| Compound | Space group | Theory | Volume [Å³ per atom] |
|---|---|---|---|
| TaSnSe4 | P-6m2 | PBE+D3(BJ) | 22.8 |